DFT results

1. monoclinic Rb2InGaAs2O (Cm, monoclinic), at 3 GPa: r²SCAN-L CBM effective mass 0.31 mₑ
2. InAsS3Se (P1): DFT-LDA CBM effective mass 0.89 mₑ
3. orthorhombic SrB2O4 (Cccm, orthorhombic), on the lattice of CaB2O4: DFT (r2SCAN) CBM effective mass 0.90 mₑ
4. BaSrMgGa2P4 (Cm): DFT (r2SCAN) CBM effective mass 0.33 mₑ
5. trigonal BaPb2Te3 (P-3m1, trigonal), -0.5% biaxial strain in the (0001) plane: DFT (r2SCAN) CBM effective mass 0.21 mₑ
6. SrBi2O4 (C2/m): rev-vdW-DF2 CBM effective mass 0.45 mₑ
7. CsRbPb2Br6 (P4/mmm): DFT (r2SCAN) CBM effective mass 0.22 mₑ
8. rhombohedral LuOF (R-3m, rhombohedral): DFT (r2SCAN) (remark: doubtful) CBM effective mass 1.38 mₑ
9. tetragonal ordered AlP0.75Sb0.25 (P-4m2, tetragonal), on the lattice of Al4As3Sb: DFT (r2SCAN) (remark: doubtful) CBM effective mass 0.31 mₑ
10. orthorhombic Cu2TiSe2Te (Imm2, orthorhombic), -3% biaxial strain in the (001) plane: DFT (r2SCAN) CBM effective mass 1.11 mₑ
11. monoclinic SbGa3N4 (Cm, monoclinic): DFT (PBEsol) CBM effective mass 0.61 mₑ
12. monoclinic Cs3KAg2P2 (Pm, monoclinic): DFT (PBEsol) (remark: doubtful) CBM effective mass 0.43 mₑ